Calculated properties

With LC-ωPBE-D3(BJ)/SMD//B3LYP-D4, we obtain for the aqueous cleavage of the Zr-O bond of Zr(OH)3-OZr(OH)3 (a cluster model of ZrO2) by H2O2 (keeping its O-O bond) (3 further explicit waters, etchant at 1 mol/L, a path on which the metal first binds the new group) (remark: this method missed its lab check; the metal has fewer neighbors than in many solids, so may react far more easily than its film; the metal may hold too few waters; ωB97M-V's barriers on metals are below measured ones; forms with a further bridge, which can be much lower, were left out) a Gibbs free energy of activation ΔG‡ at 25 °C for the greatest climb from the reactants or any previously reached minimum of 53.6 kJ/mol and a base-10 logarithm of the per-bond Eyring rate in s⁻¹ at 25 °C and an etchant concentration of 1 mol L⁻¹ of 3.4.

With r2SCAN, we obtain for an In atom (bonded to 6 O; 3.52 Å from the defect) at an O vacancy (charge 0; the missing O was bonded to 2 In and 1 Zn; nearest metals Zn at 1.2 Å, In at 1.9 Å, In at 2.1 Å, Zn at 3.2 Å and Zn at 3.4 Å) in amorphous indium-zinc oxide (1:3 In:Zn) (remark: not checked against measurements; a learned potential made the glass; with the core hole its sign may differ) an initial-state In 1s core-level binding energy shift relative to the In average in the defect-free film of 0.28 eV and an initial-state chemical shift of the In 1s XPS binding energy from the same atom's defect-free value of 0.14 eV.

With r2SCAN, we obtain for As on Ga's site with added H near the interface of Al2O3 on As-terminated In0.5Ga0.5As(001) (at a depth of 5.5 Å in In0.5Ga0.5As, measured from interface 1 between its upper As-terminated (001) face and Al2O3) (remark: one site in one model; not checked against measurements) a H binding energy at fixed charge state q = 0 (free-atom reference, positive = bound) of 1.71 eV.

With ωB97M-V/SMD//B3LYP-D4, we obtain for the first intermediate in the aqueous oxidation of the Si-Si bond of Si(SiH3)F2-SiH3 (a cluster model of silicon) by HO2⁻ (no further explicit waters, etchant at 1 mol/L, multistep oxidation; at this point: adduct) a WBI of the Si–Si bond to the leaving group of 0.93, an IAO-derived charge of the silicon center of 1.16 e, an IAO charge q(Si) of the leaving atom of 0.34 e and a Wiberg bond order of the new Si–O bond of 0.29.

With r2SCAN, we obtain for He_{i} migration in cubic nickel disilicide (No. 225) (the diffusing helium pushes a host silicon atom off its site and takes its place along the way) (remark: not checked against measurements; a lower path may have been missed) a 3D migration energy barrier Em without zero-point correction of 3.40 eV and a zero-point-corrected energy barrier to three-dimensional migration of 3.36 eV.

Calculations on a Sc–In defect pair (Sc_{Hf}–In_{Hf}) in monoclinic hafnium oxide (No. 14) (charge -1, spin 1/2, about C1 symmetry, nucleus: In with 7 O at 2.10 to 2.40 Å, part of the defect, 2.4 Å from the atom with the most spin) with DD-PBE0 on HSE06 geometries (remark: a lower, rearranged state exists) yield a ¹¹⁵In nuclear quadrupole coupling constant of 154 MHz and a net spin within the atom's Voronoi cell of 0.002 electrons.

With RPBE//rev-vdW-DF2, we obtain for the reaction HfCp2(NH)* → HfCp2* + NH* on Hf/N-terminated HfN(100) (remark: an adsorbate's ring lies on the surface, and has nearly left its metal; the barrier may be far too high, as the path may not begin at the reactant's lowest pose) a forward barrier Ea,fwd, referenced to the adsorbed reactant of 1.95 eV.

With PBE0-D3(BJ) on a saddle from the learned potential OrbMol-v2, we obtain for the gas-phase insertion reaction of SiCl2 with Ti(CH3)Cl3 giving Ti(SiCl3)(CH3)Cl2 (remark: not checked against measurements; DFT didn't confirm this saddle) an electronic energy of the singlet transition state relative to the separated reactants of -30.1 kJ/mol.

Calculations on orthorhombic disilicon dinitride oxide (No. 36) (sinoite structure (c < b < a), shear system (001)[110], all other stresses zero) with PBEsol yield a τ_true(γ = 21%) of 13.6 GPa, a τ_true(γ = 24.5%) of 15.5 GPa, a τ_true(γ = 26.2%) of 16.2 GPa and a τ_true(γ = 28%) of 16.6 GPa.

With r2SCAN, we obtain for La diffusing by the vacancy mechanism in trigonal ditantalum nitride (No. 162) (replacing tantalum, with a tantalum-site vacancy as its partner) (remark: not checked against measurements; activation energies built on it missed their lab check) an Em in the (001) plane of 4.43 eV, an upper bound on the 3D migration barrier of 4.79 eV and an energy of the highest solute–vacancy exchange transition state above the lowest-energy solute–vacancy pair of 4.43 eV.

With ωB97M-V/SMD//B3LYP-D4, we obtain for aqueous Si-N scission with OH⁻ as the etching species (SiF3-NHBH2 cluster for SiBN) (associative pathway, 3 additional explicit waters, etchant concentration 1 mol/L) (remark: this method missed its lab check; the change with temperature is unreliable; ωB97M-V's Si-N barriers are far below those from measured etch rates) a Gibbs free energy of activation ΔG‡ at 80 °C for the greatest climb from the reactants or any previously reached minimum of 100.0 kJ/mol and a base-10 logarithm of the per-bond Eyring rate in s⁻¹ at 80 °C and an etchant concentration of 1 mol L⁻¹ of -1.9.

Calculations on Cr diffusing by the vacancy mechanism in hexagonal titanium diboride (No. 191) (replacing titanium, with a titanium-site vacancy as its partner) with PBEsol on r²SCAN geometries (remark: not checked against measurements; may not be converged with the cell's size) yield a vacancy–solute binding energy, positive for attraction of 0.50 eV.

With r²SCAN-D4/SMD//B3LYP-D4, we obtain for the aqueous cleavage of the Ga-O bond of Ga(OH)2(H2O)-OZn(OH)(H2O)2 (a cluster model of an oxide of In, Ga, Zn or Sn, such as IGZO or ITO) by water (hydrolysis in pure water, 3 additional explicit water molecules) (remark: this method missed its lab check; includes the metal's uptake of water; the metal may hold too few waters; forms with a further bridge, which can be much lower, were left out) a ΔG(separated reactants → TS) at 25 °C for Ga–O rupture of 19.3 kJ/mol.

Calculations on an Y–Hf defect pair (Y_{Al}–Hf_{Al}) in aluminum nitride (charge 0, spin 1/2, about C1 symmetry, nucleus: Y with 5 N at 2.16 to 2.99 Å, part of the defect, 3.1 Å from the atom with the most spin) with r²SCAN on HSE06 geometries (remark: hardly checked against measurements for such a metal; the isotropic part lacks core polarization) yield an A_iso(⁸⁹Y) of -21.5 MHz and a ⁸⁹Y uniaxial hyperfine constant (A∥ − a_iso)/2 of -11.4 MHz.

Calculations on a bilayer of GaSe-type Ga2SSe (S-Ga-Ga-Se from the bottom) midway between AbbA BccB and AbbA CaaC stacking (sites lettered from the bottom, anions in capitals) with optB86b-vdW (remark: not checked against measurements; sensitive to the choice of valence shells) yield a total energy minus that of the AbbA BccB stacking sequence of 15.57 meV per unit cell and a vdW gap d_vdW (atomic plane to atomic plane) of 3.285 angstrom.

With HSE06, we obtain for an O vacancy decorated with NH near the interface of amorphous SiO2 on amorphous InGaZnO4 (2.2 Å deep in a-InGaZnO4, measured from interface 1) (remark: one site in one model; this method missed its lab check) an isotropic HFCC (14N) of the atom with the largest spin population, charge state +1 of 31.2 MHz.

Calculations on an O atom (bonded to 1 In and 2 Ga at 1.86 to 2.09 Å) in amorphous multicomponent oxide with In, Ga and Zn cations in a mole ratio of 3:2:1 (defect-free, melt-quenched sample 5) with LAK on r²SCAN geometries (remark: such values missed their lab check; a learned potential made the glass) yield a NQCC C_Q for ¹⁷O of 4.52 MHz.

Calculations on the band of the scissor of SiH2 bonded to two Ge (one mode per cell) at the reacting site before the step SiH2* → SiH* + H* (bridging neighbouring atoms of two dimers in one row (Ge and Ge)) on otherwise clean Si(001)-2×1, with its top layer of Ge (2.4 nm² cell) with rev-vdW-DF2 (remark: not checked against measurements) yield an IR intensity per cell from the dynamic dipole normal to the surface of 43 km/mol.

With RPBE//rev-vdW-DF2, we obtain for the reaction CH3OH* → CH2OH* + H* on Rh(211) precovered with 1.7 hfac per nm² (1.78 nm² cell, hfac: hexafluoroacetylacetonate) (remark: the layer has a lower arrangement that the search missed; the layer rearranges into a higher form than its reference, and a lower one may exist; the search may have missed a lower arrangement of the layer) a forward barrier Ea,fwd, referenced to the adsorbed reactant of 1.29 eV and an activation energy of the reverse reaction from the separately adsorbed products of 1.26 eV.

With r2SCAN, we obtain for interstitial W in α-Al2O3 (R-3c) (net spin 1 μB at charge +1 and 0 μB at charge 0) (remark: the carrier changes its orbital on the way; such barriers missed their lab check, and real ones can be far lower) a classical electron trapping barrier from configuration-coordinate potential energy curves, defect charge +1 before capture of 0.10 eV and a Marcus barrier height for electron trapping at the defect with charge +1 of 0.09 eV.

Calculations on an O atom (bonded to 4 Ga; 3.61 Å from the defect) at an O vacancy holding two H (charge 0; as two H on metals; the missing O was bonded to 3 Ga; nearest metals Ga at 1.9 Å, Ga at 1.9 Å, Ga at 2.1 Å, Ga at 3.1 Å and Ga at 3.6 Å) in amorphous indium-gallium oxide (1:5 In:Ga) with r2SCAN (remark: not checked against measurements; a learned potential made the glass; with the core hole its sign may differ) yield an initial-state O 1s core-level binding energy shift relative to the O average in the defect-free film of 0.47 eV and an initial-state chemical shift of the O 1s XPS binding energy from the same atom's defect-free value of 0.14 eV.

Calculations on a vacancy–C defect pair (V_{Ti}–C_{i}) in hexagonal pentatitanium trisilicide (No. 193) (vacancy on Ti Wyckoff site 4d) with RPBE + defect scattering theory (remark: not checked against measurements; only the initial slope, as a whole at.% may add far less; only metastable, as the same atoms are lower as a pair) yield an isotropic average of the dilute-limit defect resistivity per at.% of 122 μΩ cm per at.%.

With PBEsol, we obtain for the band of the O-H stretch of hydrogen-bonded OH bonded to Si (one mode per cell) at the reacting site after the step O-H* + O-HfI3* → (O)2HfI2* + HI (earlier: HfI4 binds at O-H and loses I as HI) on amorphous SiO2 with 4.1 OH/nm² (in-plane cell area of 1.5 nm²) (remark: such values missed their lab check in r2SCAN+rVV10; one small patch, and a learned potential made the glass; the product may have lower forms) a harmonic normal-mode frequency of 3346 cm^-1.

With RPBE, we obtain for Al self-interstitial migration along the CsCl-type RhAl Σ3[1-10](112) STGB (remark: not checked against measurements) a ΔE_seg (reference: same defect in bulk RhAl, negative = segregation favored) of -2.46 eV.

Calculations on an anatase cell of 12 TiO2 units with B occupying 3 of the Ti sites and 1 of the interstitial sites (lowest in energy of the arrangements tried, relaxed to σij = 0, P1 space group, ideal anatase frame with a ≤ b, one domain, fixed-strain response at 0 K) with PBEsol (remark: the same calculation in r2SCAN+rVV10 missed its lab check) yield a b-axis relative permittivity between −1 and +1 MV/cm of 26.8, a b-axis induced polarization at E = 1 MV/cm (stiffer bias polarity) of 2.25 μC/cm², a volumetric capacitive energy density at 1 MV cm⁻¹ along b, for the field sign giving the smaller induced polarization of 1.11 J/cm³, a b-axis polarization induced by a 1 MV/cm field of the softer polarity of 2.33 μC/cm² and an energy storage density at 1 MV/cm along b, in the softer direction of 1.17 J/cm³.

Calculations on a Ga atom (bonded to 5 O at 1.84 to 2.25 Å) in amorphous indium-gallium oxide (1:2 In:Ga) (defect-free, melt-quenched sample 7) with LAK on r²SCAN geometries (remark: such values missed their lab check; a learned potential made the glass) yield a nuclear quadrupole coupling constant C_Q of ⁷¹Ga of 18.3 MHz.

With r2SCAN, we obtain for an As antisite on the Ga site (As_{Ga}) in CuAu-type InGaAs2 (total spin moment of 1 μB in the +1 charge state and 0 μB in the 0 charge state) (remark: one charge would lose its carrier to a band; this method missed its lab check) a (+/0) donor level above the valence band of 0.32 eV and a (+/0) donor level below the conduction band of -0.02 eV.

Calculations on a Ga atom (bonded to 5 O; 3.39 Å from the defect) at an O vacancy with one H 3.9 Å away (charge -1; as H on metal; the missing O was bonded to 1 In, 2 Ga and 1 Zn; the metals nearest to the vacant site are Zn at 1.5 Å, Ga at 1.8 Å, Ga at 2.1 Å, Zn at 2.6 Å and In at 3.6 Å) in amorphous multicomponent oxide with In, Ga and Zn cations in a mole ratio of 2:3:1 with r2SCAN (remark: not checked against measurements; a learned potential made the glass; metals trap two of the electrons, and in HSE06 such forms are almost never as stable as charge +1; without the cell's charged background, about 0.2 eV higher per unit of positive charge; with the core hole its sign may differ) yield an initial-state Ga 1s core-level binding energy shift relative to the Ga average in the defect-free film of 0.30 eV and an initial-state chemical shift of the Ga 1s XPS binding energy from the same atom's defect-free value of 0.38 eV.

Calculations on H at the Te position (H_{Te}) in zinc telluride (net charge +1, off-centre H in the optimised geometry, akin to an interstitial with an adjacent vacancy) with PBEsol yield an on-site force constant of H along the softest direction of 1.1 eV/Å², an intermediate principal on-site spring constant k_mid of hydrogen of 1.9 eV/Å² and an on-site spring constant k_max of hydrogen in the direction of greatest stiffness of 4.9 eV/Å².

Calculations on the reaction SiH3N(CH3)2* → SiH2N(CH3)2* + H* on Si-terminated IrSi(011) (axes b < a < c) precovered with 3.8 PF3 per nm² (in-plane cell area 1.57 nm²) with harmonic transition-state theory on rev-vdW-DF2 (remark: this method missed its lab check on clean surfaces' barriers; the layer rearranges into a higher form than its reference, and a lower one may exist; may be too fast, as any rise to the separated fragments isn't counted) yield a log₁₀ of the forward rate constant kf (s⁻¹) at 200 °C of 9.0, a log₁₀ of the forward rate constant kf (s⁻¹) at 300 °C of 9.6 and a log₁₀ of the forward rate constant kf (s⁻¹) at 400 °C of 10.1.

With r²SCAN with HSE06 band edges, we obtain for B at the O position (B_{O}) in zinc oxide (at the chemical-potential limit giving the lowest formation energy, Δμ(B) = -1.73 eV, Δμ(O) = -3.28 eV (elemental references)) (remark: an unsure finite-size correction; not checked against measurements) an E_form at the VBM (q = +5) of -3.70 eV, an E_form at the VBM (q = +4) of -2.76 eV and an energy of defect formation with the Fermi level at the gap centre of 1.15 eV.

Calculations on a vacancy–Si defect pair (V_{Ge}–Si_{Ge}) in rutile germanium dioxide (No. 136) (charge -3, spin 1/2, about C1 symmetry, nucleus: Si with 6 O at 1.76 to 1.81 Å, part of the defect, 1.8 Å from the atom with the most spin) with r²SCAN on HSE06 geometries yield a net spin within the atom's Voronoi cell of -0.011 electrons.